Calculated properties

When the Hf(La)–Va(O) complex in A-lanthana (charge -2, spin 3/2, on the O site with 4 La at a mean 2.39 Å, about C3v symmetry, nucleus: Hf with 3 O at 2.02 Å, part of the defect, 3.41 Å from the atom with the most spin) is calculated with DD-PBE0 on HSE06 geometries (remark: the ground state is unsure), the spin density integrated over the atom's Voronoi cell is 0.234 electrons.
We ran DD-PBE0 on HSE06 geometries on the La(Zr)–W(Hf) complex in HfZrO4 (HZO) (space group Pc, monoclinic) (polar orthorhombic phase, Hf and Zr in alternate (001) planes, charge -1, spin 1, about C1 symmetry, nucleus: Zr with 7 O at 2.04 to 2.25 Å, 3.43 Å from the atom with the most spin) and found that its spin density integrated over the atom's Voronoi cell is 0.005 electrons.
We ran r²SCAN on HSE06 geometries on the Zr(Hf)–H(i) complex in monoclinic hafnia (space group P2_1/c, monoclinic) (charge 0, spin 1/2, about C1 symmetry, nucleus: Zr with 7 O at 2.14 to 2.25 Å and 1 H at 2.34 Å, part of the defect and with the most spin) (remark: this charge is never the stable one) and found that its spin density integrated over the atom's Voronoi cell is 0.433 electrons.
We ran r²SCAN on HSE06 geometries on As on Si's site next to vanadium (V, which isn't a vacancy) on Si's site in 4H-SiC (space group P63mc) (4H polytype, charge 0, spin 1, on the hexagonal site of Si and the quasi-cubic site of Si, about Cs symmetry, nucleus: Si with 4 C at 1.83 to 1.91 Å, 3.1 Å from the atom with the most spin, mean of 2 alike) and found that its spin density integrated over the atom's Voronoi cell is 0.010 electrons.